Simulation summary

compound; system; functional; remark; defect charge stable across the Si bandgap [e]
near-interface N dangling bond back-bonded to two Si for Si3N4 on Si(001); distance from interface 2 into the amorphous Si3N4: 4.2 Å; TASK; "one site in one model; shallow levels aren't counted"; -1
Si dangling bond (backed by three O) with Sb in place of the Si near the interface of SiO2 on Si(001); distance from interface 1 into the amorphous SiO2: 3.1 Å; r²SCAN; "one site in one model; shallow levels aren't counted"; 0.00
Si dangling bond (backed by two Si and one O) with B in place of the Si near the interface of HfO2/SiO2 on Si(001); 0.6 Å into the silicon from its upper (001) interface with SiO2 (interface 1); TASK; "one site in one model; shallow levels aren't counted"; 0.00
three-coordinated Si defect (2 × N, 1 × O neighbors) near the interface of Si(001) with Si4O5N2; distance from interface 1 into the amorphous Si4O5N2: 1.9 Å; HSE06; "one site in one model; shallow levels aren't counted"; 1
dangling bond on a Si atom back-bonded to three Si atoms, with H added, near the interface between HfO2 and Si(001); 0.7 Å above the lower Si(001)/HfO2 interface, in the Si, interface 2; HISS; "one site in one model; shallow levels aren't counted; a lower structure may be missing"; 0.00